DFT results

* Ca6SeTe2S3 (space group C2): PET-OMAD-S (machine-learned potential) V/N 25.7 A^3/atom